Within HSE06 hybrid DFT, a neutral native gallium interstitial in ordered Ga0.5Al0.5As in Pm (48-atom cell, chemical potentials of the pure elements) (remark: doubtful: it includes the strain energy of another functional's geometry) is found to have an E_f of 3.53 eV. A neutral nickel vacancy (site 1 of 2) in D022 Ni3Mo (Mo-rich limit, 36-atom supercell) was studied in PET-MAD-S 1.6 (machine-learned potential), where its E_f equals 1.61 eV. A neutral selenium vacancy (next to 3 In and 1 Mg) in In5MgSe8 in I-4m2 (28-atom cell, chemical potentials of the pure elements) was studied in OFR2 (remark: doubtful: it includes the strain energy of another functional's geometry), where its E_f equals 2.81 eV. Within vdW-DF3-opt2, a neutral native nitrogen interstitial in TiZrN in C2/m (36-atom cell, chemical potentials of the pure elements) (remark: doubtful: it includes the strain energy of another functional's geometry) is found to have an E_f of -4.08 eV. A neutral rhodium vacancy (site 2 of 3) in Rh8Sr3B6 in Fmmm (34-atom cell, chemical potentials of the pure elements) was studied in r2SCAN+SOC (remark: doubtful: it includes the strain energy of another functional's geometry), where its E_f equals 2.92 eV. The neutral oxygen interstitial in Ca3STe2 in P-3m1 (24-atom cell, chemical potentials of the pure elements) was studied in MACE-MPA-0+D3(BJ) (machine-learned potential) (remark: doubtful), where its E_f equals -1.59 eV. A neutral titanium vacancy in CuCo3TaTi in R3m (24-atom cell, chemical potentials of the pure elements) was studied in r2SCAN meta-GGA, where its E_f equals 1.44 eV. A neutral palladium vacancy (10-fold site) in ZnPd7As2Te2 in I4/mmm (24-atom cell, chemical potentials of the pure elements) was studied in DFT (PBEsol), where its E_f equals 1.64 eV. Within r2SCAN meta-GGA, a neutral Se vacancy (site 4 of 4) in Hf3PtSe8 in P-3m1 (36-atom cell, from the pure elements) (remark: doubtful: it includes the strain energy of another functional's geometry) is found to have an E_f of 3.97 eV. A neutral hafnium-on-yttrium antisite defect in HfY2P3 in I4/mmm (30-atom cell, chemical potentials of the pure elements) was studied in HSE06 hybrid DFT (remark: doubtful: it includes the strain energy of another functional's geometry), where its E_f equals 1.06 eV. Within PET-OMAD-S (machine-learned potential), a neutral native tungsten interstitial in W3NbS6Se2 in P-6m2 (36-atom cell, chemical potentials of the pure elements) (remark: doubtful: it includes the strain energy of another functional's geometry) is found to have an E_f of 1.62 eV. The neutral oxygen interstitial in Pd3YMg2 in P4/mmm (24-atom cell, chemical potentials of the pure elements) was studied in r2SCAN+D3(BJ), where its E_f equals -4.31 eV.